crystal	symmetry	system	theory	computed energy gap [eV]
Zr4N5	I4/m, No. 87	(100)-oriented surface, 3.6 Å thick	MS0	0.00